{"compound": "uncovered TiN(100) compared with amorphous SiO2 having an OH density of 4.1 nm⁻²", "system": "initial uptake of tricarbonyl(trimethylenemethane)ruthenium after the inhibitor HCOOH (100 Pa; a layer with a one-molecule gap in each cell wherever it stays), precursor at 10 Pa", "method": "transition-state theory on optB88-vdW//r2SCAN+rVV10 (no better than guessing on published processes)", "remark": "r2SCAN+rVV10 missed its lab check on sticking probabilities; first steps on ideal surfaces, not a film's selectivity; one patch of a glass that a learned potential made; the limits are for a further step that takes 1 s or no time; the reference surface relaxed to a lower form; the slab has a lower form; this approach missed its lab check on selectivity; uptake on SiO2 is rough; uptake on TiN(100) may be too low", "lower limit of lg(r_TiN(100)/r_SiO2) at 150 °C": -3.9, "lower limit of lg(r_TiN(100)/r_SiO2) at 250 °C": -3.1, "lower limit of lg(r_TiN(100)/r_SiO2) at 350 °C": -2.7, "upper estimate of the log10 relative uptake rate, TiN (100) versus SiO2, at 150 °C": 5.4, "upper estimate of the log10 relative uptake rate, TiN (100) versus SiO2, at 250 °C": 5.0, "upper estimate of the log10 relative uptake rate, TiN (100) versus SiO2, at 350 °C": 4.1}
{"compound": "monoclinic (P21/c) ZrO2 with Zn on 6.25% of the cation sites and compensating vacancies on 3.12% of the O sites", "system": "stress-free, one quasi-random Zr30Zn2O62 cell", "method": "r2SCAN+rVV10", "remark": "not checked against measurements", "BH [GPa]": 175, "G_VRH [GPa]": 85}